DFT results

* W4V3Hf6P [P6_3/mmc]: PBE calculated E_CBM − E_VBM over the mesh k-points only (may exceed the true E_g, taken as 0 if below 0.1 eV) 0.00 eV
* Cr4CoFeO8 [Imm2]: PBE+U calculated E_CBM − E_VBM over the mesh k-points only (may exceed the true E_g, taken as 0 if below 0.1 eV) 2.29 eV